Formula  Symmetry  Theory  Largest squared coupling factor of the thickness-shear mode [%]  Highest e31,f of a substrate-clamped film [C/m²]  Maximum energy harvesting figure of merit e31,f²/ε [GPa]
ordered MgTe₀.₀₆₂₅S₀.₉₃₇₅  I-43m  r2SCAN  4.5  0.29  1.5